First-principles data

With DD-RSH-CAM, we obtain for Sr on Ti's site in anatase TiO2 (I41/amd) (remark: further charges may be stable) a zero phonon line (electron capture at charge -1) of 2.46 eV, a relaxation energy (electron capture at charge -1) of 1.85 eV, a mean phonon energy (electron capture at charge -1) of 53 meV, a lower bound on the Huang Rhys factor (electron capture at charge -1) of 35.3 and a classical barrier to nonradiative capture (electron capture at charge -1) of 0.05 eV.